Calculated properties

glaserite-type K3LuV2O8 by r2SCAN+rVV10 -> formation enthalpy -2.83 eV/atom
Bi3AlO6 (space group R-3) by r2SCAN+D4 -> formation enthalpy -1.73 eV/atom
SrGa2As2 (space group R-3m, no. 166) by GGA-PBE -> formation enthalpy -0.65 eV/atom
PbZr(BO3)2 (space group R32, no. 155) by r²SCAN -> formation enthalpy -2.66 eV/atom
YAP (yttrium orthoaluminate) by r²SCAN -> formation enthalpy -3.64 eV/atom; vs measured: formation enthalpy = -3.7589 eV/atom (perovskite, 298 K)
B7C2N7 (space group R3m, no. 160) by r²SCAN -> formation enthalpy -1.07 eV/atom
NdZnSbO (space group P4/nmm, no. 129) by GGA-PBE -> formation enthalpy -1.64 eV/atom
LiMnO (space group I4/mmm, no. 139) by GGA-PBE -> formation enthalpy -1.28 eV/atom